Simulation summary

## IrPt5(0001) surface in P-3m1, No. 164, slab: large
r²SCAN results
hydrogen adsorption energy calculated with the r²SCAN functional: -0.59 eV
*CO adsorption energy ΔE from r2SCAN: -2.006 eV
difference in adsorption energy (H minus CO) at the r2SCAN level: 1.42 eV

## UCoGa(11-21) surface in P-62m, No. 189
r²SCAN results
hydrogen adsorption energy calculated with the r²SCAN functional: -0.69 eV
oxygen adsorption energy calculated with the r²SCAN functional: -2.22 eV
r²SCAN adsorption energy difference ΔE_H* − ΔE_O*: 1.53 eV

## Hf3NiC(011) surface in Cmcm, No. 63
r²SCAN results
hydrogen adsorption energy calculated with the r²SCAN functional: -1.173 eV

## Ag2Au3 in P4/m, (121) surface
r²SCAN results
hydrogen adsorption energy calculated with the r²SCAN functional: 0.117 eV
*CO adsorption energy ΔE from r2SCAN: -0.36 eV
difference in adsorption energy (H minus CO) at the r2SCAN level: 0.48 eV

## HfRh3B in Pm-3m, No. 221
r²SCAN results
remark: −1.19 eV on another face
hydrogen adsorption energy calculated with the r²SCAN functional: -0.512 eV

## NbCuSi(111) surface in P4/nmm, No. 129
r²SCAN results
hydrogen adsorption energy calculated with the r²SCAN functional: -0.71 eV
sulfur adsorption energy calculated with the r²SCAN functional: -1.89 eV
r²SCAN adsorption energy difference ΔE_H* − ΔE_S*: 1.19 eV

## MgZr2Cu(001) surface in P4/mmm, No. 123, slab: large
r²SCAN results
hydrogen adsorption energy calculated with the r²SCAN functional: -0.892 eV

## Hf2NbC3(10-12) surface in P-3m1, No. 164
r²SCAN results
hydrogen adsorption energy calculated with the r²SCAN functional: -0.30 eV

## CoAlGe in P21/m, (100) surface
r²SCAN results
hydrogen adsorption energy calculated with the r²SCAN functional: -0.273 eV
*CO adsorption energy ΔE from r2SCAN: -1.14 eV
difference in adsorption energy (H minus CO) at the r2SCAN level: 0.87 eV

## TmZr3 in P63/mmc
r²SCAN results
remark: −1.26 eV on another face
hydrogen adsorption energy calculated with the r²SCAN functional: -1.04 eV

## CoIr8 in I4/mmm, (301) surface
r²SCAN results
hydrogen adsorption energy calculated with the r²SCAN functional: -0.57 eV
sulfur adsorption energy calculated with the r²SCAN functional: -2.51 eV
r²SCAN adsorption energy difference ΔE_H* − ΔE_S*: 1.94 eV

## CaYCuAs2(11-20) surface in P6_3mc, No. 186
r²SCAN results
hydrogen adsorption energy calculated with the r²SCAN functional: -0.14 eV
*CH3 adsorption energy ΔE from r2SCAN: 0.62 eV
difference in adsorption energy (H minus CH3) at the r2SCAN level: -0.77 eV

## CoAlSi in P21/m, (100) surface
r²SCAN results
hydrogen adsorption energy calculated with the r²SCAN functional: -0.59 eV
*CO adsorption energy ΔE from r2SCAN: -0.75 eV
difference in adsorption energy (H minus CO) at the r2SCAN level: 0.16 eV

## Ba4Y2Cu6NiO15 in Amm2, (001) surface
r²SCAN results
hydrogen adsorption energy calculated with the r²SCAN functional: -1.44 eV
sulfur adsorption energy calculated with the r²SCAN functional: -0.46 eV
r²SCAN adsorption energy difference ΔE_H* − ΔE_S*: -0.98 eV

## Fe2MnAl in I4/mmm, (112) surface
r²SCAN results
hydrogen adsorption energy calculated with the r²SCAN functional: -0.90 eV
sulfur adsorption energy calculated with the r²SCAN functional: -2.25 eV
r²SCAN adsorption energy difference ΔE_H* − ΔE_S*: 1.35 eV

## CuCo2S4 in Fd-3m, (100) surface
r²SCAN results
hydrogen adsorption energy calculated with the r²SCAN functional: -0.36 eV

## HfSnSe in P4/nmm, (001) surface, slab: large
r²SCAN results
hydrogen adsorption energy calculated with the r²SCAN functional: 0.08 eV

## W2FeB2(201) surface in P4/mbm, No. 127
r²SCAN results
hydrogen adsorption energy calculated with the r²SCAN functional: -0.88 eV
nitrogen adsorption energy calculated with the r²SCAN functional: -1.35 eV
r²SCAN adsorption energy difference ΔE_H* − ΔE_N*: 0.463 eV

## Rh5Pt4(301) surface in I4/mmm, No. 139
r²SCAN results
hydrogen adsorption energy calculated with the r²SCAN functional: -0.675 eV
*CO adsorption energy ΔE from r2SCAN: -2.23 eV
difference in adsorption energy (H minus CO) at the r2SCAN level: 1.56 eV

## VRu4Si3 in Im-3m, (110) surface, slab: large
r²SCAN results
hydrogen adsorption energy calculated with the r²SCAN functional: -0.715 eV

## ZrRh2Au(111) surface in P4/mmm, No. 123
r²SCAN results
hydrogen adsorption energy calculated with the r²SCAN functional: -1.01 eV
*CO adsorption energy ΔE from r2SCAN: -2.517 eV
difference in adsorption energy (H minus CO) at the r2SCAN level: 1.51 eV

## TaRu3(111) surface in Pm-3m, No. 221
r²SCAN results
hydrogen adsorption energy calculated with the r²SCAN functional: -0.794 eV

## HfZnAl(011) surface in Imma, No. 74
r²SCAN results
hydrogen adsorption energy calculated with the r²SCAN functional: -0.748 eV

## ordered W0.125Mo0.875(110) surface in Im-3m, No. 229, slab: large
r²SCAN results
hydrogen adsorption energy calculated with the r²SCAN functional: -0.81 eV
*OH adsorption energy ΔE from r2SCAN: -1.437 eV
difference in adsorption energy (H minus OH) at the r2SCAN level: 0.63 eV